| crystal | symmetry | case | functional | remark | result |
|---|---|---|---|---|---|
| magnesium zinc gallium oxide (MgZnGa₄O₈) | R3m | V_Ga⁰ defect (6-fold site), 56-atom cell | r²SCAN | - | total spin magnetic moment of the cell 3 Bohr magnetons; maximum atom-resolved spin moment 0.655 Bohr magnetons |
| lithium strontium selenide (Li₂SrSe₂) | P-3m1 | Srᵢ⁰ defect, 30-atom cell | PBEsol0 | doubtful | total spin magnetic moment of the cell 0.500 Bohr magnetons; maximum atom-resolved spin moment 0.012 Bohr magnetons |
| titanium tin sulfide (TiSnS₄) | P3m1 | V_Sn⁰ defect (site 2 of 2), 36-atom cell | N12 | doubtful: the moment doesn't fit the electron count, so bands are partly filled on this k-mesh | total spin magnetic moment of the cell 0.727 Bohr magnetons; maximum atom-resolved spin moment 0.069 Bohr magnetons |
| MgHgSe2 | P1 | Au substituting for Hg (site 2 of 2), 25% Au | LDA | - | total spin magnetic moment of the cell 0.907 Bohr magnetons; maximum atom-resolved spin moment 0.323 Bohr magnetons |
| silver copper iron oxide (AgCuFe₂O₄) | P-6m2 | Au_Ag defect, 1 in 4 | BEEF-vdW | doubtful: the moment doesn't fit the electron count, so bands are partly filled on this k-mesh | total spin magnetic moment of the cell 38.47 Bohr magnetons; maximum atom-resolved spin moment 3.933 Bohr magnetons |
| MgZnO2 | I-42d | neutral Mg vacancy, under +0.75% of biaxial strain in the (001) plane, 32-atom cell | GGA-PBEsol | - | total spin magnetic moment of the cell 2 Bohr magnetons; maximum atom-resolved spin moment 0.340 Bohr magnetons |
| perovskite YGaO₃ | - | Ti_Y defect, 1 in 8 | GGA-PBEsol | - | total spin magnetic moment of the cell 1 Bohr magnetons; maximum atom-resolved spin moment 0.778 Bohr magnetons |
| Mg3BN3 | P63/mmc | Ge substituting for N (4-fold site), 1 in 18 | LDA | - | total spin magnetic moment of the cell 1 Bohr magnetons; maximum atom-resolved spin moment 0.454 Bohr magnetons |
| In₂Al₂PAs₃ | Amm2 | Sn_As defect (site 1 of 2), 1 in 12 | r²SCAN | - | total spin magnetic moment of the cell 0.917 Bohr magnetons; maximum atom-resolved spin moment 0.138 Bohr magnetons |
| magnesium hafnium tin oxide (Mg₂HfSnO₆) | R3 | V_Mg⁰ defect (site 1 of 2), 40-atom cell | r2SCAN+rVV10 | - | total spin magnetic moment of the cell 2 Bohr magnetons; maximum atom-resolved spin moment 0.310 Bohr magnetons |
| GaAl₅P₃As₃ | Pmm2 | V_Al⁰ defect (site 1 of 5), 24-atom cell | r²SCAN | doubtful: the moment doesn't fit the electron count, so bands are partly filled on this k-mesh | total spin magnetic moment of the cell 1.343 Bohr magnetons; maximum atom-resolved spin moment 0.144 Bohr magnetons |
| intermetallic Ru₂CoCu | P-6m2 | Co_Cu⁰ defect, 36-atom cell | SOGGA | doubtful | total spin magnetic moment of the cell 8.841 Bohr magnetons |
| strontium calcium copper fluoride (SrCa₂CuF₈) | P-1 | Cuᵢ⁰ defect, 36-atom cell | LDA+U | - | total spin magnetic moment of the cell 2 Bohr magnetons; maximum atom-resolved spin moment 0.517 Bohr magnetons |
| orthorhombic ZnSiN2 | Pna21 | Ag substituting for Zn, 1 in 8 | OFR2 | - | total spin magnetic moment of the cell 0.999 Bohr magnetons; maximum atom-resolved spin moment 0.253 Bohr magnetons |
| calcium tungsten oxide (Ca₂WO₅) | C2 | Sc_Ca defect, 1 in 8 | r2SCAN+D3(BJ)-ATM | doubtful | total spin magnetic moment of the cell 0.333 Bohr magnetons; maximum atom-resolved spin moment 0.079 Bohr magnetons |
| magnesium gallium tin nitride (MgGaSnN₃) | Cc | V_Ga⁰ defect, 36-atom cell | r2SCAN+rVV10 | - | total spin magnetic moment of the cell 3 Bohr magnetons; maximum atom-resolved spin moment 0.699 Bohr magnetons |
| cesium lithium yttrium bromide (CsLi₂YBr₆) | P1 | Cd_Li defect (site 2 of 2), 1 in 6 | SOGGA | - | total spin magnetic moment of the cell 1.001 Bohr magnetons; maximum atom-resolved spin moment 0.300 Bohr magnetons |
| Cs2BaThS4 | P2/m | neutral Cs vacancy (site 1 of 2), 32-atom cell | DSH | doubtful | total spin magnetic moment of the cell 1 Bohr magnetons |
| calcium lanthanum iron oxide (Ca₂LaFeO₆) | R-3 | La_Ca⁰ defect, 40-atom cell | GGA-PBEsol | not the ground state | total spin magnetic moment of the cell 11 Bohr magnetons; maximum atom-resolved spin moment 2.182 Bohr magnetons |
| lithium niobite | P6₃/mmc | Mn_Li defect, 5.56% Mn | r2SCAN+rVV10 | - | total spin magnetic moment of the cell 4.025 Bohr magnetons; maximum atom-resolved spin moment 4.223 Bohr magnetons |
| indium gallium aluminum nitride (In₃Ga₄AlN₈) | R3m | V_In⁰ defect (site 3 of 3), 48-atom cell | r2SCAN+D4 | - | total spin magnetic moment of the cell 3 Bohr magnetons; maximum atom-resolved spin moment 0.626 Bohr magnetons |
| rubidium calcium nickel fluoride (Rb₂CaNiF₆) | Fm-3m | Ga_Ni defect, 1 in 4 | LDA+U | - | total spin magnetic moment of the cell 5 Bohr magnetons; maximum atom-resolved spin moment 1.575 Bohr magnetons |
| TaIrCoAl | R3m | Cd substituting for Al, 1 in 8 | MS1 | doubtful | total spin magnetic moment of the cell 0.191 Bohr magnetons; maximum atom-resolved spin moment 1.656 Bohr magnetons |
| HfSnPt2S8 | Cm | Bi substituting for Sn, 1 in 4 | r2SCAN+rVV10 | - | total spin magnetic moment of the cell 1 Bohr magnetons; maximum atom-resolved spin moment 0.138 Bohr magnetons |
| intermetallic TiMnIrSn | F-43m | Ir_Sn⁰ defect, 32-atom cell | LAK | doubtful: the moment doesn't fit the electron count, so bands are partly filled on this k-mesh | total spin magnetic moment of the cell 27.18 Bohr magnetons; maximum atom-resolved spin moment 3.723 Bohr magnetons |
| InBr | Cmcm | Cd substituting for In, 1 in 12 | HSE | - | total spin magnetic moment of the cell 1 Bohr magnetons; maximum atom-resolved spin moment 0.193 Bohr magnetons |
| Cu2SiS3 | Cmc21 | Br substituting for S (next to 3 Cu and 1 Si), 1 in 18 | r²SCAN | - | total spin magnetic moment of the cell 1 Bohr magnetons; maximum atom-resolved spin moment 0.203 Bohr magnetons |
| thortveitite (scandium disilicate) | - | Li_Si defect, 1 in 6 | N12 | - | total spin magnetic moment of the cell 3 Bohr magnetons; maximum atom-resolved spin moment 0.573 Bohr magnetons |
| zinc-blende SnC | F-43m | neutral C vacancy, 32-atom cell | GGA-PBEsol | doubtful: the moment doesn't fit the electron count, so bands are partly filled on this k-mesh | total spin magnetic moment of the cell 0.663 Bohr magnetons; maximum atom-resolved spin moment 0.049 Bohr magnetons |
| Ag₂H₂OFI | P2₁ | S_F defect, 1 in 4 | GGA-PBEsol | - | total spin magnetic moment of the cell 1 Bohr magnetons; maximum atom-resolved spin moment 0.223 Bohr magnetons |
| MgTeMoO₆ | - | vanadium substitutional on Mo in a sheet, 1 in 4 | r²SCAN | - | total spin magnetic moment of the cell 1 Bohr magnetons; maximum atom-resolved spin moment 0.271 Bohr magnetons |
| Cs2SrCdCl6 | Fm-3m | neutral Cl vacancy, 30-atom cell | mBEEF | - | total spin magnetic moment of the cell 1.001 Bohr magnetons; maximum atom-resolved spin moment 0.266 Bohr magnetons |